tetragonal LaYSc2Zn2In2 (P-4m2, tetragonal)
functional: PET-OMat-S (machine-learned potential)
remark: doubtful: the cell and its end members may not have kept one structure
energy of mixing ΔE_mix (reference states: YScZnIn and LaScZnIn, both in space group P42/mmc): -4.233 meV/atom